Calculated properties

We ran SevenNet-0 (machine-learned potential) on Sb$_2$CrO$_2$Te$_3$ in I4/mmm (with the lattice vectors of Sb$_2$CrO$_2$Se$_3$) and found that its lowest optical phonon at the zone centre (negative if imaginary) is 32.06 cm⁻¹.